DFT results

When VTiCa2O6 [P4/mmm, #123] (P = 3 GPa) is calculated with PBEsol (remark: doubtful), the largest spin moment on one atom is 0.306 μB. We ran HSE06 on Ti2NiMgO6 [R3, #146] (biaxial ε_∥ = -1%, (0001) plane) and found that its largest spin moment on one atom is 1.699 μB. We ran PBE on rutile FeF2 [P42/mnm] and found that its largest spin moment on one atom is 3.603 μB. As measured, FeF2 (P42/mnm) has an ordered moment of 4 μB (for Fe, 23 K). When FeNa2GeO4 [Pmn2_1, #31] is calculated with PBE+U, the largest spin moment on one atom is 3.710 μB. We ran PBE on MnO [R-3m, #166] (biaxial ε_∥ = -1%, (0001) plane) (remark: doubtful: differences from other cells or methods may come from unequal k-meshes, smearings or other settings) and found that its largest spin moment on one atom is 4.048 μB. Experiment gives unstrained MnO (NaCl type, rhombohedrally distorted, R-3m) an ordered moment of 4.7 μB (for Mn). When HfTi2VO8 [Pm] (+0.8% uniaxial strain along [100]) is calculated with PBEsol, the largest spin moment on one atom is 0.733 μB, the energy relative to the unstrained cell is 0.299 meV/atom and the uniaxial stress, positive in tension is 1.161 GPa. When CoCeCaO4 [Aem2, #39] is calculated with PBEsol, the largest spin moment on one atom is 0.594 μB. We ran PBE+D3(BJ) on VMoS3Te [P3m1, #156] (biaxial ε_∥ = +2.4%, (0001) plane) and found that its largest spin moment on one atom is 0.609 μB, its energy relative to the unstrained cell is 13.70 meV/atom and its mean in-plane stress, positive in tension is 4.953 GPa. When AlCo2W [Fm-3m, #225] (ferromagnetic order) is calculated with PBEsol, the largest spin moment on one atom is 0.830 μB. When GaOs2Gd2B2 [C2/c, #15] is calculated with PBE+U, the largest spin moment on one atom is 6.940 μB. When Li2CrO2F [C2/m] is calculated with PBE+U, the largest spin moment on one atom is 2.900 μB. When AlCuSb4O12 [P2/m, #10] is calculated with PBE, the largest spin moment on one atom is 0.168 μB.